Relaxed structures from a DFT study of O on Si's site at the coherent twin boundary on (111) in Si (Fd-3m)

They can include metastable forms and reference structures, such as a clean host or a free molecule. Learned potentials proposed many of the starting structures, and made any amorphous part.

A guest at one site (OSi287), relaxed in r2SCAN:
288
Lattice="11.5496 -6.6682 0 0 13.3363 0 0 0 37.7546" pbc="T T T"
Si 9.677 -3.364 0.034
Si 0.034 -0.014 0.004
Si 1.954 3.312 0.004
Si 7.73 6.649 -0.001
Si 0.032 6.652 -0.001
Si 5.819 -3.361 2.345
Si 3.892 -0.024 2.335
Si 7.744 -0.025 2.345
Si 9.671 3.322 2.342
Si 3.883 6.634 2.342
Si 9.699 -3.377 2.411
Si 0.043 -0.018 2.367
Si 1.962 3.305 2.367
Si 5.817 3.308 2.35
Si 7.731 6.644 2.358
Si 0.037 6.653 2.358
Si 1.968 9.979 2.35
Si 7.742 -4.47 3.145
Si 1.973 -1.129 3.127
Si 5.816 -1.135 3.119
Si 9.667 -1.135 3.145
Si 3.89 2.19 3.127
Si 7.752 2.203 3.118
Si 1.957 5.532 3.142
Si 5.804 5.527 3.143
Si 9.662 5.541 3.142
Si 0.041 8.88 3.143
Si 3.893 8.855 3.118
Si 0.089 2.171 3.242
Si 7.75 -4.47 5.499
Si 1.997 -1.152 5.486
Si 5.812 -1.134 5.471
Si 9.671 -1.143 5.499
Si 3.92 2.18 5.486
Si 7.78 2.207 5.468
Si 1.952 5.525 5.499
Si 5.798 5.511 5.504
Si 9.665 5.549 5.499
Si 3.903 8.828 5.468
Si 0.051 8.893 5.504
Si 0.167 2.126 5.654
Si 5.864 1.102 6.232
Si 3.902 11.041 6.232
Si 9.684 -5.569 6.296
Si 7.729 -2.24 6.264
Si 9.687 1.094 6.277
Si 0.04 4.4 6.296
Si 3.862 4.393 6.287
Si 7.74 4.425 6.27
Si 5.821 7.734 6.277
Si 1.962 7.754 6.27
Si 0.051 11.128 6.286
Si 2.169 0.97 6.462
Si 9.561 -5.52 8.64
Si 7.659 -2.199 8.614
Si 11.485 -2.187 8.64
Si 5.78 1.115 8.575
Si 9.64 1.188 8.628
Si 3.705 4.259 8.638
Si 7.682 4.452 8.622
Si 5.717 7.728 8.628
Si 1.91 7.791 8.622
Si 3.849 11.106 8.575
Si 0.089 11.333 8.638
Si 3.761 0.051 9.105
O 1.135 1.568 9.207
Si 9.558 -3.296 9.414
Si 7.699 0.033 9.4
Si 11.532 0.034 9.422
Si 5.742 3.323 9.393
Si 9.676 3.456 9.403
Si 3.77 6.563 9.403
Si 7.661 6.666 9.422
Si 1.918 10.036 9.393
Si 5.746 9.987 9.4
Si 0.032 0.318 9.491
Si 1.666 3.147 9.491
Si 3.748 0.059 11.577
Si 11.501 -6.633 11.829
Si 5.73 -3.307 11.77
Si 9.579 -3.308 11.79
Si 7.654 0.024 11.77
Si 11.51 0.026 11.792
Si 5.743 3.349 11.767
Si 1.869 3.358 11.829
Si 9.597 3.368 11.777
Si 3.806 6.674 11.777
Si 7.657 6.689 11.792
Si 1.896 10.022 11.767
Si 3.804 -2.151 12.497
Si 5.69 1.115 12.497
Si 9.571 -5.527 12.593
Si 7.654 -2.197 12.567
Si 11.496 -2.192 12.593
Si 1.893 1.129 12.583
Si 9.579 1.141 12.562
Si 3.819 4.459 12.569
Si 7.663 4.464 12.569
Si 11.522 4.465 12.569
Si 1.89 7.801 12.569
Si 5.726 7.804 12.562
Si 9.582 -5.534 14.942
Si 3.814 -2.178 14.876
Si 7.661 -2.2 14.923
Si 11.508 -2.198 14.942
Si 1.901 1.125 14.937
Si 5.718 1.119 14.875
Si 9.587 1.135 14.918
Si 3.817 4.46 14.925
Si 7.664 4.463 14.922
Si 11.521 4.466 14.925
Si 1.892 7.802 14.922
Si 5.735 7.8 14.918
Si 11.518 -4.428 15.71
Si 1.896 -1.095 15.713
Si 5.734 -1.088 15.697
Si 9.583 -1.087 15.715
Si 3.821 2.239 15.713
Si 7.648 2.233 15.684
Si 11.515 2.242 15.708
Si 1.894 5.577 15.71
Si 5.74 5.577 15.708
Si 9.591 5.573 15.71
Si 3.815 8.93 15.684
Si 7.657 8.914 15.715
Si 7.669 -4.428 18.071
Si 11.526 -4.432 18.068
Si 1.902 -1.099 18.07
Si 5.745 -1.094 18.06
Si 9.595 -1.094 18.071
Si 3.828 2.236 18.07
Si 7.664 2.233 18.051
Si 11.523 2.237 18.066
Si 1.901 5.573 18.067
Si 5.749 5.573 18.066
Si 9.598 5.57 18.067
Si 3.823 8.917 18.051
Si 9.593 3.343 18.845
Si 3.826 6.691 18.845
Si 5.746 -3.316 18.852
Si 9.599 -3.32 18.852
Si 3.825 0.014 18.857
Si 7.669 0.015 18.853
Si 11.524 0.014 18.854
Si 1.902 3.349 18.853
Si 5.751 3.349 18.854
Si 7.675 6.683 18.854
Si 11.525 6.681 18.853
Si 1.899 10.015 18.854
Si 11.533 -6.659 21.212
Si 5.756 -3.322 21.212
Si 9.608 -3.324 21.211
Si 3.834 0.01 21.215
Si 7.68 0.011 21.212
Si 11.533 0.01 21.212
Si 1.909 3.344 21.212
Si 5.759 3.344 21.213
Si 9.604 3.341 21.206
Si 3.834 6.682 21.207
Si 7.683 6.678 21.212
Si 1.908 10.011 21.213
Si 9.609 -5.548 21.999
Si 3.833 -2.214 22.002
Si 7.683 -2.213 21.998
Si 11.534 -2.214 21.999
Si 1.909 1.121 22
Si 5.759 1.121 22.002
Si 9.608 1.12 21.998
Si 3.835 4.457 21.996
Si 7.684 4.455 22
Si 11.532 4.452 21.996
Si 1.909 7.788 22
Si 5.759 7.79 21.998
Si 9.618 -5.552 24.358
Si 3.842 -2.218 24.36
Si 7.692 -2.218 24.357
Si 11.543 -2.218 24.358
Si 1.918 1.116 24.358
Si 5.768 1.116 24.36
Si 9.617 1.116 24.357
Si 7.693 4.45 24.359
Si 11.541 4.449 24.356
Si 3.843 4.451 24.356
Si 1.918 7.784 24.359
Si 5.768 7.784 24.357
Si 7.694 -4.442 25.144
Si 11.543 -4.442 25.145
Si 1.918 -1.108 25.144
Si 5.769 -1.108 25.145
Si 9.618 -1.108 25.144
Si 3.843 2.227 25.144
Si 7.694 2.226 25.146
Si 11.543 2.226 25.144
Si 1.919 5.56 25.145
Si 5.769 5.561 25.144
Si 9.619 5.561 25.145
Si 3.844 8.894 25.146
Si 7.703 -4.446 27.502
Si 1.927 -1.112 27.502
Si 5.778 -1.113 27.502
Si 9.628 -1.112 27.502
Si 0.003 2.222 27.502
Si 3.852 2.222 27.502
Si 7.703 2.222 27.503
Si 1.928 5.556 27.502
Si 5.778 5.556 27.501
Si 9.628 5.556 27.502
Si 0.003 8.89 27.501
Si 3.853 8.89 27.503
Si 5.779 -3.336 28.293
Si 9.628 -3.336 28.292
Si 0.004 -0.001 28.293
Si 3.855 -0.002 28.292
Si 7.704 -0.002 28.293
Si 1.928 3.332 28.293
Si 5.779 3.332 28.292
Si 9.629 3.333 28.292
Si 0.004 6.666 28.292
Si 3.853 6.666 28.292
Si 7.703 6.666 28.292
Si 1.929 10.001 28.292
Si 5.79 -3.342 30.671
Si 9.638 -3.342 30.67
Si 0.014 -0.007 30.67
Si 3.866 -0.009 30.671
Si 7.715 -0.008 30.671
Si 1.938 3.326 30.67
Si 5.789 3.326 30.669
Si 9.639 3.328 30.67
Si 0.014 6.661 30.671
Si 3.863 6.66 30.67
Si 7.713 6.661 30.671
Si 1.939 9.995 30.669
Si 7.716 -4.454 31.461
Si 1.941 -1.119 31.459
Si 5.794 -1.121 31.464
Si 9.641 -1.12 31.461
Si 0.014 2.215 31.461
Si 3.865 2.214 31.459
Si 7.716 2.215 31.459
Si 1.939 5.548 31.462
Si 5.789 5.548 31.46
Si 9.64 5.55 31.462
Si 0.016 8.884 31.46
Si 3.865 8.882 31.459
Si 7.724 -4.46 33.819
Si 1.95 -1.124 33.815
Si 5.805 -1.128 33.823
Si 9.65 -1.125 33.819
Si 0.022 2.21 33.819
Si 3.873 2.208 33.815
Si 7.724 2.21 33.815
Si 1.947 5.542 33.819
Si 5.796 5.542 33.817
Si 9.648 5.546 33.819
Si 0.024 8.88 33.817
Si 3.873 8.876 33.815
Si 9.649 -5.569 34.61
Si 3.876 -2.238 34.6
Si 7.733 -2.242 34.615
Si 1.948 1.098 34.602
Si 5.801 1.097 34.6
Si 9.65 1.099 34.602
Si 0.024 4.431 34.61
Si 3.872 4.428 34.603
Si 7.724 4.432 34.603
Si 1.949 7.766 34.602
Si 5.799 7.764 34.602
Si 0.027 11.103 34.603
Si 9.657 -5.575 36.972
Si 7.748 -2.25 36.979
Si 3.885 -2.243 36.957
Si 1.955 1.094 36.961
Si 5.81 1.092 36.957
Si 9.659 1.095 36.96
Si 0.032 4.427 36.972
Si 3.879 4.421 36.962
Si 7.732 4.428 36.961
Si 1.956 7.761 36.961
Si 5.806 7.758 36.96
Si 0.036 11.101 36.962
Si 5.812 -3.356 37.744
Si 3.884 -0.019 37.735
Si 7.737 -0.021 37.744
Si 5.808 3.313 37.746
Si 9.662 3.32 37.742
Si 3.881 6.644 37.742
Si 1.96 9.984 37.746

A guest at one site (OSi287), relaxed in r2SCAN:
288
Lattice="11.5496 -6.6682 0 0 13.3363 0 0 0 37.7546" pbc="T T T"
Si 5.78 -3.337 -0.001
Si 9.634 -3.34 0.003
Si 7.704 -0.003 -0.001
Si 5.765 3.328 0.004
Si 9.62 3.332 -0.001
Si 0 6.673 -0.001
Si 3.849 6.673 -0.001
Si 7.695 6.665 -0.001
Si 1.925 10.013 0.003
Si 3.854 -0.003 2.315
Si 1.925 3.339 2.315
Si 11.545 6.665 2.315
Si 5.782 -3.336 2.358
Si 9.636 -3.341 2.368
Si 7.704 -0.006 2.358
Si 5.763 3.327 2.369
Si 9.618 3.332 2.358
Si 0.002 6.674 2.358
Si 3.847 6.674 2.358
Si 7.695 6.662 2.358
Si 1.925 10.015 2.368
Si 7.711 -4.452 3.147
Si 1.925 -1.078 3.121
Si 5.773 -1.111 3.134
Si 9.635 -1.118 3.146
Si 0.029 2.206 3.12
Si 3.821 2.205 3.121
Si 7.689 2.216 3.147
Si 1.925 5.554 3.134
Si 5.764 5.55 3.147
Si 9.626 5.557 3.134
Si 0 8.903 3.147
Si 3.85 8.903 3.147
Si 7.775 -4.468 5.502
Si 9.681 -1.166 5.501
Si 5.787 -1.119 5.492
Si 1.925 -0.805 5.463
O 1.925 1.112 5.514
Si 0.266 2.069 5.462
Si 3.584 2.069 5.463
Si 7.625 2.2 5.502
Si 5.719 5.503 5.502
Si 9.613 5.549 5.492
Si 1.925 5.57 5.492
Si 0.019 8.966 5.502
Si 3.832 8.966 5.502
Si 9.763 -5.579 6.281
Si 7.72 -2.235 6.28
Si 3.799 -2.093 6.281
Si 5.637 1.09 6.281
Si 9.625 1.11 6.275
Si 0.088 4.336 6.281
Si 3.763 4.336 6.281
Si 7.68 4.433 6.28
Si 1.925 7.802 6.28
Si 5.775 7.779 6.275
Si 0.051 11.243 6.281
Si 9.657 -5.568 8.638
Si 3.843 -2.191 8.638
Si 7.705 -2.226 8.633
Si 1.926 1.11 8.57
Si 5.743 1.101 8.638
Si 9.625 1.111 8.627
Si 0.025 4.422 8.638
Si 3.825 4.422 8.638
Si 7.695 4.442 8.633
Si 1.925 7.785 8.633
Si 5.775 7.779 8.627
Si 0.008 11.146 8.638
Si 5.767 -3.328 9.405
Si 9.633 -3.339 9.414
Si 0.042 0.023 9.44
Si 3.809 0.023 9.44
Si 7.691 0.003 9.405
Si 1.925 3.286 9.439
Si 5.767 3.329 9.415
Si 9.633 3.34 9.405
Si 0.002 6.657 9.405
Si 3.849 6.657 9.405
Si 7.71 6.671 9.405
Si 1.925 10.011 9.415
Si 5.771 -3.332 11.785
Si 9.627 -3.336 11.793
Si 0.004 0.002 11.811
Si 3.846 0.002 11.811
Si 7.696 0.002 11.786
Si 1.925 3.329 11.81
Si 5.773 3.332 11.793
Si 9.629 3.336 11.785
Si 0 6.663 11.785
Si 3.85 6.663 11.786
Si 7.704 6.67 11.785
Si 1.925 10.004 11.793
Si 9.625 -5.557 12.586
Si 3.849 -2.223 12.586
Si 7.699 -2.223 12.574
Si 1.925 1.111 12.602
Si 5.774 1.111 12.586
Si 9.625 1.111 12.572
Si 0 4.444 12.586
Si 3.85 4.444 12.586
Si 7.701 4.445 12.574
Si 1.925 7.778 12.574
Si 5.775 7.779 12.572
Si 0.001 11.113 12.586
Si 9.623 -5.555 14.941
Si 7.699 -2.222 14.932
Si 11.547 -2.222 14.941
Si 5.777 1.113 14.941
Si 9.625 1.111 14.931
Si 3.853 4.446 14.94
Si 7.701 4.446 14.932
Si 1.925 7.778 14.932
Si 5.775 7.779 14.931
Si 0.001 11.111 14.941
Si 3.849 11.111 14.941
Si 1.925 1.111 14.951
Si 7.697 -4.444 15.721
Si 11.548 -4.445 15.727
Si 5.775 -1.112 15.722
Si 9.622 -1.111 15.721
Si 3.852 2.223 15.727
Si 7.702 2.224 15.721
Si 1.925 5.556 15.722
Si 5.777 5.558 15.721
Si 9.625 5.556 15.722
Si 0 8.888 15.721
Si 3.85 8.888 15.721
Si 1.925 12.223 15.727
Si 7.698 -4.445 18.08
Si 11.548 -4.445 18.083
Si 5.775 -1.112 18.08
Si 9.623 -1.111 18.08
Si 3.852 2.224 18.083
Si 7.702 2.224 18.08
Si 1.925 5.557 18.08
Si 5.777 5.558 18.079
Si 9.624 5.556 18.08
Si 0 8.889 18.08
Si 3.85 8.889 18.08
Si 1.925 12.223 18.083
Si 5.773 -3.334 18.866
Si 9.623 -3.333 18.867
Si -0.001 -0.001 18.866
Si 3.85 -0.001 18.866
Si 7.699 0.001 18.866
Si 1.925 3.334 18.866
Si 5.777 3.335 18.867
Si 9.626 3.334 18.866
Si -0.001 6.667 18.866
Si 3.85 6.667 18.866
Si 7.7 6.669 18.866
Si 1.925 10 18.867
Si 5.774 -3.334 21.224
Si 9.623 -3.334 21.224
Si 0 0 21.224
Si 3.85 0 21.224
Si 7.699 0.001 21.224
Si 1.925 3.334 21.224
Si 5.776 3.335 21.224
Si 9.625 3.334 21.224
Si 0 6.667 21.224
Si 3.85 6.667 21.224
Si 7.7 6.669 21.224
Si 1.925 10.001 21.224
Si 9.624 -5.556 22.01
Si 3.849 -2.223 22.01
Si 7.699 -2.222 22.01
Si 1.925 1.111 22.009
Si 5.774 1.112 22.01
Si 9.624 1.111 22.009
Si -0.001 4.445 22.01
Si 3.85 4.445 22.01
Si 7.7 4.446 22.01
Si 1.925 7.778 22.01
Si 5.774 7.779 22.009
Si 0 11.113 22.01
Si 9.625 -5.556 24.368
Si 3.849 -2.223 24.368
Si 7.699 -2.222 24.367
Si 1.925 1.111 24.367
Si 5.774 1.112 24.368
Si 9.624 1.111 24.367
Si 0 4.445 24.368
Si 3.85 4.445 24.368
Si 7.7 4.446 24.367
Si 1.925 7.779 24.367
Si 5.775 7.78 24.367
Si 0 11.114 24.368
Si 7.699 -4.445 25.152
Si 1.925 -1.111 25.153
Si 5.774 -1.111 25.152
Si 9.624 -1.111 25.152
Si 0 2.223 25.153
Si 3.849 2.223 25.153
Si 7.7 2.223 25.152
Si 1.925 5.556 25.152
Si 5.775 5.557 25.152
Si 9.625 5.557 25.152
Si 0 8.891 25.152
Si 3.849 8.891 25.152
Si 7.699 -4.445 27.508
Si 1.925 -1.111 27.509
Si 5.774 -1.111 27.508
Si 9.624 -1.111 27.508
Si 0 2.223 27.509
Si 3.85 2.223 27.509
Si 7.7 2.223 27.508
Si 1.925 5.557 27.508
Si 5.775 5.557 27.508
Si 9.625 5.557 27.508
Si 0 8.891 27.508
Si 3.85 8.891 27.508
Si 5.774 -3.334 28.297
Si 9.624 -3.334 28.297
Si -0.001 0 28.299
Si 3.85 0 28.299
Si 7.699 0 28.297
Si 1.925 3.334 28.299
Si 5.775 3.334 28.297
Si 9.625 3.334 28.297
Si 0 6.668 28.297
Si 3.85 6.668 28.297
Si 7.7 6.668 28.297
Si 1.925 10.002 28.297
Si 5.774 -3.334 30.673
Si 9.623 -3.333 30.673
Si -0.001 0 30.676
Si 3.85 0 30.676
Si 7.699 0.001 30.673
Si 1.925 3.335 30.676
Si 5.775 3.335 30.673
Si 9.625 3.334 30.673
Si 0 6.667 30.673
Si 3.85 6.667 30.673
Si 7.7 6.669 30.673
Si 1.925 10.001 30.673
Si 7.699 -4.444 31.461
Si 11.548 -4.445 31.462
Si 1.925 -1.113 31.462
Si 5.776 -1.112 31.465
Si 9.623 -1.111 31.461
Si 3.851 2.224 31.462
Si 7.701 2.224 31.462
Si 1.925 5.558 31.465
Si 5.776 5.557 31.462
Si 9.623 5.556 31.465
Si 0 8.89 31.461
Si 3.85 8.89 31.462
Si 7.697 -4.445 33.817
Si 11.547 -4.444 33.818
Si 5.777 -1.113 33.822
Si 9.622 -1.11 33.817
Si 3.852 2.224 33.818
Si 7.701 2.224 33.817
Si 1.925 5.559 33.822
Si 5.776 5.558 33.817
Si 9.622 5.555 33.822
Si 0 8.889 33.817
Si 3.85 8.889 33.817
Si 1.925 12.222 33.818
Si 9.621 -5.556 34.601
Si 7.702 -2.224 34.609
Si 11.547 -2.22 34.601
Si 1.925 1.111 34.595
Si 5.778 1.112 34.601
Si 9.625 1.111 34.604
Si 3.852 4.448 34.601
Si 7.697 4.444 34.61
Si 11.548 4.442 34.601
Si 1.925 7.783 34.609
Si 5.775 7.779 34.604
Si 3.851 11.11 34.601
Si 1.925 1.111 36.949
Si 7.706 -2.227 36.97
Si 11.546 -2.217 36.957
Si 5.781 1.111 36.958
Si 9.624 1.111 36.963
Si 7.693 4.441 36.97
Si 11.546 4.439 36.957
Si 3.853 4.451 36.958
Si 1.925 7.787 36.97
Si 5.775 7.779 36.963
Si 9.618 7.779 36.957
Si 3.853 11.108 36.958
Si 3.855 -0.003 37.722
Si 1.925 3.339 37.721
Si 11.545 6.665 37.721

A guest at one site (OSi287), relaxed in r2SCAN:
288
Lattice="11.5496 -6.6682 0 0 13.3363 0 0 0 37.7546" pbc="T T T"
Si 0.043 -0.01 0.015
Si 1.957 3.304 0.015
Si 9.697 -3.374 0.068
Si 5.829 -3.361 2.34
Si 3.91 -0.032 2.285
Si 7.752 -0.031 2.34
Si 5.829 3.303 2.337
Si 9.673 3.322 2.344
Si 3.887 6.635 2.344
Si 1.981 9.973 2.337
Si 0.059 -0.012 2.38
Si 1.967 3.292 2.38
Si 7.738 6.642 2.355
Si 0.044 6.651 2.354
Si 9.741 -3.399 2.461
Si 7.75 -4.472 3.142
Si 1.999 -1.129 3.1
Si 5.822 -1.136 3.115
Si 9.676 -1.138 3.142
Si 3.904 2.171 3.101
Si 7.753 2.198 3.12
Si 1.961 5.527 3.138
Si 5.807 5.521 3.132
Si 9.67 5.544 3.138
Si 0.049 8.884 3.132
Si 3.9 8.861 3.12
Si 0.138 2.145 3.35
Si 2.123 -0.96 5.423
Si 3.819 1.979 5.423
Si 5.838 -1.145 5.472
Si 9.653 -1.09 5.49
Si 7.729 2.22 5.47
Si 1.948 5.528 5.494
Si 5.751 5.47 5.487
Si 9.663 5.555 5.494
Si 3.868 8.872 5.47
Si 7.696 8.862 5.49
Si 0.065 8.959 5.486
Si 0.06 2.19 5.807
Si 3.9 -2.231 6.239
Si 5.809 1.076 6.239
Si 3.802 4.271 6.246
Si 0.129 11.246 6.245
Si 7.739 -2.243 6.268
Si 9.667 1.152 6.269
Si 7.721 4.434 6.266
Si 0.005 4.483 6.311
Si 5.761 7.727 6.268
Si 1.947 7.771 6.266
Si 9.596 7.761 6.31
O 1.187 1.538 6.879
Si 1.663 1.265 8.473
Si 3.817 -2.181 8.585
Si 7.681 -2.209 8.619
Si 5.724 1.123 8.585
Si 9.582 1.15 8.619
Si 3.817 4.438 8.6
Si 7.668 4.466 8.619
Si 11.542 4.482 8.6
Si 1.894 7.8 8.619
Si 5.722 7.802 8.619
Si 11.509 -2.153 8.657
Si 9.546 7.783 8.657
Si 3.69 0.095 9.217
Si 5.738 -3.297 9.393
Si 9.597 -3.316 9.42
Si 7.652 0.018 9.393
Si 11.503 0.059 9.428
Si 5.745 3.34 9.393
Si 1.875 3.396 9.433
Si 9.605 3.373 9.391
Si 3.809 6.671 9.392
Si 7.627 6.684 9.428
Si 11.473 6.684 9.433
Si 1.907 10.029 9.393
Si 3.769 0.049 11.654
Si 11.513 -6.645 11.798
Si 5.74 -3.308 11.769
Si 9.594 -3.314 11.792
Si 7.662 0.02 11.769
Si 11.513 0.033 11.796
Si 5.747 3.35 11.769
Si 1.889 3.358 11.798
Si 9.6 3.362 11.772
Si 3.816 6.679 11.772
Si 7.655 6.687 11.796
Si 1.899 10.022 11.769
Si 3.814 -2.169 12.52
Si 5.712 1.118 12.52
Si 7.666 -2.201 12.566
Si 11.516 -2.194 12.578
Si 1.889 1.134 12.566
Si 9.583 1.139 12.568
Si 3.824 4.461 12.57
Si 7.669 4.461 12.568
Si 11.525 4.463 12.57
Si 1.898 7.802 12.568
Si 5.732 7.805 12.568
Si 9.585 7.798 12.578
Si 9.596 -5.541 14.93
Si 3.823 -2.187 14.89
Si 7.672 -2.204 14.922
Si 11.524 -2.202 14.93
Si 1.901 1.128 14.923
Si 5.733 1.121 14.89
Si 9.593 1.132 14.923
Si 3.827 4.462 14.925
Si 7.673 4.46 14.923
Si 11.526 4.461 14.925
Si 1.902 7.799 14.923
Si 5.744 7.801 14.923
Si 7.671 -4.427 15.709
Si 11.524 -4.429 15.708
Si 1.902 -1.094 15.706
Si 5.746 -1.092 15.701
Si 9.597 -1.092 15.709
Si 3.826 2.238 15.706
Si 7.66 2.233 15.695
Si 11.523 2.238 15.708
Si 1.903 5.575 15.71
Si 5.751 5.576 15.708
Si 9.6 5.57 15.71
Si 3.823 8.924 15.696
Si 7.681 -4.432 18.067
Si 11.533 -4.433 18.066
Si 1.91 -1.099 18.065
Si 5.756 -1.098 18.061
Si 9.606 -1.098 18.067
Si 3.834 2.234 18.065
Si 7.675 2.232 18.058
Si 11.532 2.234 18.066
Si 1.909 5.57 18.067
Si 5.758 5.57 18.066
Si 9.607 5.567 18.067
Si 3.832 8.912 18.058
Si 9.604 3.342 18.848
Si 3.835 6.686 18.848
Si 11.534 -6.657 18.852
Si 5.757 -3.32 18.852
Si 9.608 -3.322 18.852
Si 3.834 0.012 18.854
Si 7.681 0.012 18.852
Si 11.533 0.011 18.854
Si 1.91 3.346 18.852
Si 5.757 3.346 18.853
Si 7.684 6.68 18.854
Si 1.908 10.015 18.853
Si 11.542 -6.662 21.211
Si 5.766 -3.326 21.211
Si 9.617 -3.327 21.211
Si 3.842 0.007 21.213
Si 7.691 0.007 21.211
Si 11.542 0.007 21.212
Si 1.918 3.341 21.211
Si 5.767 3.341 21.212
Si 9.615 3.339 21.208
Si 3.843 6.678 21.208
Si 7.692 6.675 21.212
Si 1.917 10.009 21.212
Si 9.618 -5.551 21.998
Si 3.842 -2.216 22
Si 7.693 -2.216 21.998
Si 11.543 -2.217 21.998
Si 1.918 1.118 21.999
Si 5.768 1.118 22
Si 9.617 1.117 21.998
Si 3.843 4.454 21.997
Si 7.693 4.451 21.999
Si 11.541 4.451 21.997
Si 1.918 7.786 21.999
Si 5.768 7.787 21.998
Si 9.627 -5.555 24.357
Si 3.852 -2.221 24.358
Si 7.702 -2.221 24.358
Si 1.927 1.113 24.358
Si 5.777 1.113 24.358
Si 9.626 1.113 24.357
Si 0.002 4.447 24.357
Si 3.852 4.448 24.357
Si 7.702 4.447 24.357
Si 1.927 7.781 24.357
Si 5.777 7.781 24.357
Si 0.001 11.115 24.357
Si 7.703 -4.445 25.144
Si 1.928 -1.111 25.144
Si 5.778 -1.111 25.144
Si 9.628 -1.111 25.144
Si 0.003 2.223 25.144
Si 3.853 2.224 25.144
Si 7.703 2.223 25.145
Si 1.927 5.557 25.144
Si 5.778 5.558 25.144
Si 9.627 5.558 25.144
Si 0.003 8.891 25.144
Si 3.853 8.891 25.145
Si 7.712 -4.45 27.501
Si 1.937 -1.115 27.502
Si 5.787 -1.116 27.501
Si 9.637 -1.115 27.501
Si 0.011 2.219 27.501
Si 3.861 2.218 27.502
Si 7.712 2.219 27.502
Si 1.936 5.552 27.501
Si 5.787 5.553 27.501
Si 9.636 5.554 27.501
Si 0.012 8.887 27.501
Si 3.862 8.886 27.502
Si 5.788 -3.339 28.291
Si 9.637 -3.339 28.291
Si 0.013 -0.004 28.291
Si 3.864 -0.006 28.294
Si 7.713 -0.005 28.291
Si 1.937 3.329 28.291
Si 5.787 3.329 28.29
Si 9.638 3.331 28.291
Si 0.012 6.664 28.293
Si 3.862 6.662 28.29
Si 7.712 6.663 28.293
Si 1.937 9.997 28.29
Si 5.799 -3.347 30.669
Si 9.647 -3.344 30.669
Si 0.023 -0.009 30.669
Si 3.877 -0.013 30.673
Si 7.725 -0.011 30.669
Si 1.947 3.323 30.669
Si 5.798 3.323 30.668
Si 9.649 3.326 30.668
Si 0.022 6.658 30.672
Si 3.871 6.654 30.668
Si 7.722 6.657 30.672
Si 1.948 9.992 30.668
Si 7.725 -4.457 31.462
Si 1.949 -1.122 31.458
Si 5.806 -1.126 31.464
Si 9.649 -1.124 31.462
Si 0.022 2.212 31.46
Si 3.874 2.211 31.458
Si 7.726 2.213 31.454
Si 1.947 5.544 31.461
Si 5.797 5.544 31.46
Si 9.649 5.548 31.461
Si 0.024 8.882 31.46
Si 3.874 8.877 31.454
Si 7.734 -4.463 33.82
Si 1.958 -1.126 33.814
Si 5.819 -1.135 33.824
Si 9.659 -1.129 33.82
Si 0.029 2.208 33.817
Si 3.881 2.205 33.814
Si 7.736 2.209 33.809
Si 1.953 5.537 33.82
Si 5.803 5.538 33.818
Si 9.658 5.545 33.82
Si 0.032 8.879 33.818
Si 3.882 8.87 33.809
Si 9.659 -5.57 34.614
Si 7.747 -2.248 34.625
Si 1.955 1.096 34.599
Si 5.814 1.095 34.588
Si 9.659 1.096 34.6
Si 0.031 4.426 34.614
Si 3.878 4.425 34.607
Si 7.733 4.43 34.599
Si 1.957 7.762 34.598
Si 5.807 7.761 34.6
Si 0.034 11.103 34.607
Si 3.886 11.092 34.588
Si 5.825 1.09 36.941
Si 3.896 11.084 36.94
Si 9.668 -5.575 36.977
Si 7.767 -2.26 36.994
Si 1.962 1.092 36.956
Si 9.667 1.093 36.958
Si 0.039 4.42 36.977
Si 3.881 4.417 36.968
Si 7.739 4.427 36.956
Si 1.963 7.758 36.956
Si 5.813 7.755 36.958
Si 0.042 11.104 36.968
Si 5.82 -3.359 37.74
Si 3.9 -0.026 37.7
Si 7.746 -0.024 37.741
Si 5.815 3.309 37.736
Si 9.666 3.318 37.742
Si 0.04 6.65 37.75
Si 3.887 6.644 37.742
Si 1.969 9.983 37.735
Si 7.738 6.646 37.75
